DFT results

A molybdenum interstitial defect (Mo_i) in B-Ta2O5 in C2/c, #15 was studied in r2SCAN with HSE06 band edges, where its (6+/5+) defect level above the top of the valence band equals 2.00 eV, its (6+/5+) defect level below the bottom of the conduction band equals 2.69 eV, its (3+/2+) defect level above the top of the valence band equals 3.30 eV, its (3+/2+) defect level below the bottom of the conduction band equals 1.40 eV, its (2+/+) defect level above the top of the valence band equals 3.35 eV and its (2+/+) defect level below the bottom of the conduction band equals 1.35 eV.
A neutral missing gallium atom (V_Ga) in Hf2GaC in P63/mmc, #194 (Ga-rich regime) was studied in r²SCAN, where its formation enthalpy equals 2.89 eV.
Within r2SCAN with HSE06 band edges, a native tellurium interstitial (Te_i) in V2Te2O9 in P21/c, #14 (at the allowed chemical potentials that minimize its formation energy) is found to have a formation energy (EF = Eg/2) of 0.96 eV.
A chemically disordered alloy of MgSi0.25Ge0.75P2 in I-42d, #122 was studied in HSE06, where its computed Eg (with SOC) equals 2.07 eV and its computed bowing parameter b of the energy gap equals 0.06 eV.